Calculated properties

compound	case	theory	remark	transition level above valence band of In0.5Ga0.5As (+3/+1) [eV]	transition level above valence band of In0.5Ga0.5As (+2/+1) [eV]
Al$_{2}$O$_{3}$/In$_{0.5}$Ga$_{0.5}$As(110) interface with a nearby arsenic vacancy	interface 1, upper (110) surface of In$_{0.5}$Ga$_{0.5}$As adjoining Al$_{2}$O$_{3}$: site 3.1 Å within In$_{0.5}$Ga$_{0.5}$As, bonded to 2 Ga + 2 In	HISS	one site in one model; one charge is only metastable; not converged with the cell's size; the same calculation in HSE06 missed its lab check	-0.04	-0.19